non-crystalline In-Zn oxide of metal composition In:Zn = 1:1, Zn atom (bonded to 4 O; to 5 O without the defect; 2.29 Å from the defect) at an O vacancy (charge 0; the missing O was bonded to 1 In and 3 Zn; nearest metals In at 1.9 Å, Zn at 2.0 Å, Zn at 2.3 Å, Zn at 2.4 Å and In at 2.9 Å) by LAK on r2SCAN geometries (remark: such values missed their lab check; a learned potential made the glass; it may ionize in a larger cell) → C_Q (e²qQ/h) of ⁶⁷Zn 28.9 MHz
non-crystalline Ga-Zn oxide of metal composition Ga:Zn = 2:1, Zn atom (bonded to 4 O at 1.85 to 2.00 Å), sample 4, generated by quenching, no defect introduced by r²SCAN (remark: such values missed their lab check; a learned potential made the glass) → C_Q (e²qQ/h) of ⁶⁷Zn -16.7 MHz, quadrupolar asymmetry 0.63
amorphous Ga-Zn oxide (Ga:Zn = 1:5), Zn atom (bonded to 4 O; 3.88 Å from the defect) at an O vacancy holding one H (charge -1; as H on metal; the missing O was bonded to 1 Ga and 3 Zn; nearest metals Ga at 1.6 Å, Zn at 1.8 Å, Zn at 2.1 Å, Zn at 2.7 Å and Ga at 3.2 Å) by HSE06 on r2SCAN geometries (remark: such values missed their lab check; a learned potential made the glass; metals trap two of the electrons, and in HSE06 such forms are almost never as stable as charge +1) → C_Q (e²qQ/h) of ⁶⁷Zn 17.8 MHz
non-crystalline Ga-Zn oxide of metal composition Ga:Zn = 5:1, Zn atom (bonded to 4 O; to 3 O without the defect; 2.54 Å from the defect) at interstitial H (charge -1; as a hydroxyl; nearest metals Ga at 2.4 Å, Zn at 2.5 Å, Zn at 2.5 Å, Ga at 2.6 Å and Ga at 2.7 Å) by LAK on r2SCAN geometries (remark: such values missed their lab check; a learned potential made the glass; metals trap two of the electrons; includes a lasting rearrangement of the glass) → C_Q (e²qQ/h) of ⁶⁷Zn 30.7 MHz